Simulation summary

Hf2W3 (#166) by PBEsol -> volume per atom 17.3 Å3/atom
AlInZr2 (#65) by PET-OMAD-S (machine-learned potential) -> volume per atom 20.0 Å3/atom
Ge3Pt6Si (#12) by PBEsol -> volume per atom 15.6 Å3/atom
BaCoNiSb2 (#119) by SevenNet-0 (machine-learned potential) -> volume per atom 23.7 Å3/atom
Ti4WRu3 (P4/mmm) by r2SCAN+rVV10 -> volume per atom 14.7 Å3/atom
GaAl2N3 (Imm2), +0.75% uniaxial strain along [001] by MACE-MPA-0 (machine-learned potential) -> volume per atom 11.0 Å3/atom
Cl3H2 (#43) by HSE06+D3(BJ) (remark: doubtful: it relaxed to a cell whose proportions differ from the given one's by over 8%) -> volume per atom 19.1 Å3/atom
Pb4Si3Sn5 (#156) by PET-MAD-S 1.6 (machine-learned potential) -> volume per atom 33.3 Å3/atom